First-principles data

| crystal | symmetry | system | functional | shortest Si–Ge bond length at peak stress among bonds present in the unstrained crystal [Å] | length of the longest original Si–Ge bond at the stress maximum [Å] | d_min(Si–Si) at peak stress (neighbor pairs of the unstrained lattice) [Å] | d_max(Si–Si) at peak stress over the neighbour pairs of the undeformed lattice [Å] |
|---|---|---|---|---|---|---|---|
| Si | Fd-3m, cubic | periodically ordered alloy containing 1 Ge_Si per 16 Si lattice sites, neutral Si15Ge cell of symmetry F-43m, in shear on (111) along [11-2], other stresses relaxed | r²SCAN | 2.38 | 2.48 | 2.33 | 2.43 |